Computed values

When the point defect Zr_La in lanthanum orthoferrite (LaFeO3) (1 in every 8 substituted) is calculated with DFT-PBEsol, the D(E) averaged from about 0.4 eV below to about 0.4 eV above EF is 0.545 states/eV per atom, the spin polarization P close to the Fermi level is -66.42 %, the net spin magnetization integrated over the cell is 24.62 μB and the largest local magnetic moment (spin contribution) is 2.958 μB.
When ordered Hf0.5Ti0.5Zn in P4/mmm is calculated with DFT-HSE06, the calculated electronic gap between occupied and empty levels is 0.000 eV.
When the MgSiPAs(010) surface in Cc (slab thickness = 8.3 Å) is calculated with DFT-PBEsol, the E_vac − E_CBM is 4.3 eV.
We ran DFT-r2SCAN on the point defect N_O in anti-CdI2-type dititanium oxide (25% N-doped) (remark: doubtful: the average over energy may be far from the value at the Fermi level itself, and can even change the other way) and found that its D(E) averaged from about 0.4 eV below to about 0.4 eV above EF is 0.398 states/eV per atom.
When the TiRu3Al2(010) surface in Cmmm (slab thickness = 19.0 Å) is calculated with DFT-HSE06, the work function is 4.7 eV.
When the (11-20) surface of VW3CN3 in P3m1 (7.1 Å film) is calculated with DFT-r2SCAN, the average nearest-neighbour interatomic distance is 2.068 Å, the geometric slab thickness excluding atomic radii is 5.550 Å and the minimum distance between any two atoms is 1.949 Å.
When the point defect Ga_Ni^× in VNiGa in P6_3/mmc (supercell size: 36 atoms) is calculated with DFT-r2SCAN, the D(E) averaged from about 0.4 eV below to about 0.4 eV above EF is 0.980 states/eV per atom.
When the Fe3Ir8(100) surface in C2/m (slab thickness = 8.1 Å) is calculated with DFT-PBEsol, the work function is 5.1 eV.
We ran DFT-r2SCAN on ordered BeSiP0.5As1.5 in C2 and found that its lattice constant a is 11.77 Å, its cell parameter along the b axis is 5.283 Å and its cell length c is 5.276 Å.
When the (100) surface of CoPt4Ni4 in I4/mmm (11.9 Å film) is calculated with HISS, the calculated band gap is 0.0 eV.
When the point defect V_Cu^× in Ti5MoCu2 in I4/mmm (32-site supercell, all Δμ = 0 relative to the elemental phases) is calculated with DFT-PBEsol, the defect formation energy is 1.5 eV.
When the Sr2AuN(11-20) surface in R-3m (slab thickness = 3.8 Å) is calculated with DFT-r2SCAN, the E_vac − E_CBM is 1.7 eV.
We ran vdW-DF-cx on VPt4 in I4/m (remark: doubtful: it includes the strain energy of another functional's geometry) and found that its ΔHf is -0.4 eV/atom.
When FeNb2O6 in C2/m is calculated with DFT (LDA), the D(E) averaged from about 0.4 eV below to about 0.4 eV above EF is 0.439 states/eV per atom, the spin polarization P close to the Fermi level is -99.98 % and the largest local magnetic moment (spin contribution) is 3.573 μB. Experimentally, FeNb2O6 (Pbcn) has an ordered moment of 3.87 μB (for Fe, 4.2 K).
We ran DFT-HSE06 on the (010) surface of FeCo3Pd3 in Imm2 (8.9 Å film) and found that its magnetic moment per atom is 1.5 Bohr magnetons per atom.
We ran mBEEF on WIrRh in P21/m and found that its D(E) averaged from about 0.2 eV below to about 0.2 eV above EF is 0.655 states/eV per atom.
When Cu2HgSnSTe3 in Cm is calculated with rMS-RPBEl, the calculated band gap is 0.0 eV.
We ran PET-OMat-S (machine-learned potential) on FeCo2PdB4 in P-1 and found that its compression modulus is 264 GPa.
We ran PET-OMat-S (machine-learned potential) on ordered Al2Te2.5S0.5 in Cm and found that its compression modulus is 20 GPa.
We ran DFT-r2SCAN on Mo substituting for Ca in CaGa4O7 in C2/c (1 in 4) and found that its lattice constant a is 13.04 Å, its cell parameter along the b axis is 9.148 Å, its cell length c is 5.600 Å, its average distance from the dopant site to its 5 nearest neighbors is 2.268 Å and its ΔV/V (per-atom volumes) is -0.654 %.
We ran DFT-HSE06 on the Fe4ZnGa(100) surface in C2/m (slab thickness = 10.5 Å) and found that its magnetic moment per atom is 1.9 Bohr magnetons per atom.
We ran r2SCAN+rVV10 on Mo substituting for Fe (site 1 of 4) in Fe4Co4PtNi in P4mm (1 in 16) and found that its D(E) averaged from about 0.4 eV below to about 0.4 eV above EF is 0.509 states/eV per atom, its spin polarization P close to the Fermi level is -33.63 % and its largest local magnetic moment (spin contribution) is 3.144 μB.
When the ordered In0.2Ga0.8As0.8Sb0.2(010) surface in Cm (slab thickness = 6.2 Å) is calculated with HISS, the calculated smallest direct gap is 1.395 eV.
When the PdNiAu2Sn6(010) surface in P2_1/c (slab thickness = 6.4 Å) is calculated with DFT-HSE06 (remark: doubtful: it includes the strain energy of another functional's geometry), the surface energy per unit area is 0.6 J m⁻².